Simulation summary

According to r²SCANh, Be19B2C9 in P63mc has a theoretical direct band gap of 2.55 eV, a calculated density of 2.47 g/cc and a ΔE vs. competing phases of 38 meV per atom.

At the r²SCAN+rVV10 level, a BaMgSe2(100) slab in Pnma shows a surface energy of 0.73 J/m2.

At the DFT (PBEsol) level, ScZr8Co9Ni3Sn9 in P31m shows a shear modulus G of 68 GPa and a Young's modulus of 176 GPa.

At the r²SCAN+U level, LiCuO2 in R-3m shows a calculated density of 4.97 g/cc and a ΔE vs. competing phases of 9 meV per atom.

At the DFT (r2SCAN) level, a ZnMn2S3(110) slab in Cmc2_1 shows a surface energy of 0.53 J/m2.

At the DFT (r2SCAN) level, Sr2MgAlN3 in P2_1 shows a ΔE_f of -1.07 eV per atom.

According to r²SCAN+rVV10, Y2Zr2O2N2I3F in P-3m1 has a theoretical energy band gap of 1.10 eV.

According to r²SCANh, Ba12Lu5Bi9O42 in C2/m has a ΔE_f of -2.30 eV per atom.

According to DFT (r2SCAN), SrScRhS4 in P2_1/c has a net magnetization of 0.00 μB per atom.

At the DFT (r2SCAN) level, Pd2HfO6 in C2/m shows a ΔE_f of -1.51 eV per atom.

At the DFT (r2SCAN) level, CaAlSbO4 in P2_1/c shows a theoretical direct band gap of 3.42 eV.

According to r²SCAN+rVV10, Ni2SbP in Pnma has a ΔE_f of -0.36 eV per atom.

At the r²SCAN+rVV10 level, MnRh3Sb4 in Pmc2_1 shows a ΔE_f of -0.44 eV per atom.

According to DFT (r2SCAN), Sr7LaTi2V6O24 in P4mm has a mean atomic volume of 11.6 Å³/atom.

According to DFT (r2SCAN), Ca2LaAgFe4O12 in R32 (remark: the magnetic order is undecided) has a highest magnetic moment on any atom of 3.18 Bohr magnetons, a magnetisation μ_0M of 0.85 T, a magnitude of the spin polarisation of the Fermi-level density of states of 15 % and an energy gain of the FM state over the most stable alternative spin configuration of 0.6 meV per magnetic atom.

At the DFT (r2SCAN) level, Sc4Fe3CuSn4 in Pm shows a net magnetization of 0.00 μB per atom.